ωB97M-V//ωB97X-D3(BJ) predicts that the gas-phase dissociation YCp2H⁺ (rearranged) → YCp2⁺ + H (remark: not checked against measurements) has a dissociation energy at 0 K of 0.89 eV.

ωB97M-V//ωB97X-D3(BJ) gives the gas-phase dissociation Zr(NHMe)(NMe2)3⁻ → Zr(NHMe)(NMe2)2⁻ (rearranged) + NMe2 (remark: not checked against measurements; the ion is at best metastable) a dissociation energy at 0 K of 3.23 eV.

ωB97M-V//ωB97X-D3(BJ) gives the gas-phase dissociation MoCl5(OSiMe3)⁺ → MoCl5⁺ + OSiMe3 (remark: not checked against measurements; the ion is at best metastable) a dissociation energy at 0 K of 2.56 eV.

ωB97M-V//ωB97X-D3(BJ) predicts that the gas-phase dissociation YEt2(OH)⁺ (rearranged) → YEt2⁺ + OH (remark: not checked against measurements) has a dissociation energy at 0 K of 3.63 eV.

ωB97M-V//ωB97X-D3(BJ) predicts that the gas-phase dissociation SbCl3(OMe2)⁺ → SbCl2(OMe2) + Cl⁺ (remark: not checked against measurements) has a dissociation energy at 0 K of 7.07 eV.

ωB97M-V//ωB97X-D3(BJ) predicts that the gas-phase dissociation Co(CO)(NO)(py)⁺ → Co(CO)(py) + NO⁺ (py: pyridine) (remark: not checked against measurements; spin-contaminated) has a dissociation energy at 0 K of 4.73 eV.

ωB97M-V//ωB97X-D3(BJ) gives the gas-phase dissociation Mo(CO)5(py)⁺ → Mo(CO)5 + pyridine⁺ (py: pyridine) (remark: not checked against measurements; far from the other functionals) a dissociation energy at 0 K of 3.62 eV.

ωB97M-V//ωB97X-D3(BJ) predicts that the gas-phase dissociation CrO2(NEtMe)2⁺ → CrO(NEtMe)2⁺ + O (remark: not checked against measurements; the double hybrid and the other functionals disagree; spin-contaminated) has a dissociation energy at 0 K of 4.28 eV.

ωB97M-V//ωB97X-D3(BJ) predicts that the gas-phase dissociation Te(NH2)(NHtBu)⁻ → Te(NH2)⁻ + NHtBu (remark: not checked against measurements) has a dissociation energy at 0 K of 0.81 eV.

ωB97M-V//ωB97X-D3(BJ) gives the gas-phase dissociation Fe(CO)3(py)⁺ → Fe(CO)2(py) + CO⁺ (py: pyridine) (remark: not checked against measurements; a ground state's spin is unsure; spin-contaminated) a dissociation energy at 0 K of 9.71 eV.

ωB97M-V//ωB97X-D3(BJ) gives the unimolecular decomposition Ru(PF₃)₅⁻ → PF₃ + Ru(PF₃)₄⁻ in vacuum (remark: not checked against measurements) a dissociation energy at 0 K of 0.24 eV.

ωB97M-V//ωB97X-D3(BJ) predicts that the gas-phase dissociation GaMe2(SMe)⁺ → GaMe2 + SMe⁺ (rearranged) (remark: not checked against measurements) has a dissociation energy at 0 K of 3.06 eV.

ωB97M-V//ωB97X-D3(BJ) gives the gas-phase dissociation SbCl2(OiPr)⁻ → SbCl(OiPr)⁻ + Cl (remark: not checked against measurements) a dissociation energy at 0 K of 3.49 eV.

ωB97M-V//ωB97X-D3(BJ) gives the gas-phase dissociation La(NH2)(NEtMe)2⁺ → La(NH2)(NEtMe)⁺ + NEtMe (remark: not checked against measurements) a dissociation energy at 0 K of 1.59 eV.

ωB97M-V//ωB97X-D3(BJ) predicts that the gas-phase dissociation MoCl4(NCMe)⁻ → MoCl3(NCMe)⁻ (rearranged) + Cl (NCMe: acetonitrile) (remark: not checked against measurements; the ion may have a lower form) has a dissociation energy at 0 K of 3.43 eV.

ωB97M-V//ωB97X-D3(BJ) predicts that the gas-phase dissociation Cu(nacnac)(PF3)⁺ → Cu(nacnac)⁺ + PF3 (nacnac: N,N'-dimethyl-2,4-pentanediiminato) (remark: not checked against measurements) has a dissociation energy at 0 K of 1.18 eV.

ωB97M-V//ωB97X-D3(BJ) gives the gas-phase dissociation Cr(CO)4(PMe3)⁺ → Cr(CO)3(PMe3) + CO⁺ (remark: not checked against measurements; far from the other functionals; the double hybrid and the other functionals disagree; a ground state's spin is unsure) a dissociation energy at 0 K of 9.36 eV.

ωB97M-V//ωB97X-D3(BJ) gives the gas-phase dissociation Ru(CO)(tBu-dad)⁻ → Ru(tBu-dad)⁻ + CO (tBu-dad: 1,4-di-tert-butyl-1,4-diazabutadiene) (remark: not checked against measurements; far from the other functionals) a dissociation energy at 0 K of 2.46 eV.

ωB97M-V//ωB97X-D3(BJ) predicts that the gas-phase dissociation GaMe(NMe2)2⁺ → GaMe(NMe2) + NMe2⁺ (rearranged) (remark: not checked against measurements) has a dissociation energy at 0 K of 1.67 eV.

ωB97M-V//ωB97X-D3(BJ) predicts that the gas-phase dissociation Zr(SiH3)(NMe2)3⁺ → Zr(SiH3)(NMe2)2⁺ + NMe2 (remark: not checked against measurements) has a dissociation energy at 0 K of 2.54 eV.

ωB97M-V//ωB97X-D3(BJ) gives the gas-phase dissociation CoCp(NMe3)⁺ → CoCp⁺ + NMe3 (remark: not checked against measurements) a dissociation energy at 0 K of 2.55 eV.

ωB97M-V//ωB97X-D3(BJ) predicts that the gas-phase dissociation MnCp(C2H4)(CO)2⁺ → MnCp(CO)2⁺ + C2H4 (remark: not checked against measurements; the double hybrid and the other functionals disagree; a ground state's spin is unsure) has a dissociation energy at 0 K of 0.96 eV.

ωB97M-V//ωB97X-D3(BJ) gives the gas-phase dissociation SnH3(hmds)⁻ → SnH2(hmds)⁻ + H (hmds: bis(trimethylsilyl)amido) (remark: not checked against measurements) a dissociation energy at 0 K of 0.92 eV.

ωB97M-V//ωB97X-D3(BJ) predicts that the gas-phase dissociation Mn(EtCp)(OH)⁻ → Mn(OH)⁻ + EtCp (remark: not checked against measurements; spin-contaminated) has a dissociation energy at 0 K of 2.57 eV.

ωB97M-V//ωB97X-D3(BJ) predicts that the gas-phase dissociation Cu(dmap)2⁺ → Cu(dmap) + dmap⁺ (rearranged) (dmap: 1-dimethylamino-2-propoxo) (remark: not checked against measurements) has a dissociation energy at 0 K of 1.27 eV.

ωB97M-V//ωB97X-D3(BJ) predicts that the gas-phase dissociation ScEt2(OH)⁺ → ScEt(OH) + C2H5⁺ (remark: not checked against measurements) has a dissociation energy at 0 K of 3.52 eV.

ωB97M-V//ωB97X-D3(BJ) gives the gas-phase dissociation PdCpH⁻ → PdH⁻ + Cp (remark: not checked against measurements) a dissociation energy at 0 K of 2.48 eV.

ωB97M-V//ωB97X-D3(BJ) gives the gas-phase dissociation LaH(NEtMe)2⁺ → LaH(NEtMe)⁺ (rearranged) + NEtMe (remark: not checked against measurements) a dissociation energy at 0 K of 1.73 eV.

ωB97M-V//ωB97X-D3(BJ) gives the gas-phase dissociation PtCpMe3⁺ → PtCpMe2 + CH3⁺ (remark: not checked against measurements) a dissociation energy at 0 K of 4.22 eV.

ωB97M-V//ωB97X-D3(BJ) gives the gas-phase dissociation SbMe2(tBu)⁺ → SbMe(tBu) + CH3⁺ (remark: not checked against measurements) a dissociation energy at 0 K of 4.71 eV.

ωB97M-V//ωB97X-D3(BJ) gives the gas-phase dissociation RuH(hfac)(CO)2⁺ → RuH(hfac)(CO) + CO⁺ (hfac: hexafluoroacetylacetonato) (remark: not checked against measurements) a dissociation energy at 0 K of 7.44 eV.

ωB97M-V//ωB97X-D3(BJ) predicts that the gas-phase dissociation Zr(SiMe3)(OMe)3⁺ → Zr(SiMe3)(OMe)2 + OCH3⁺ (rearranged) (remark: not checked against measurements) has a dissociation energy at 0 K of 5.46 eV.